Calculations on Er on the Sc site (Er_Sc) in ScAl7N8 in No. 8 (alloy with an ordered atomic arrangement) with r²SCAN yield a Bader charge of the Er atom (defect charge 0) of 1.88 e.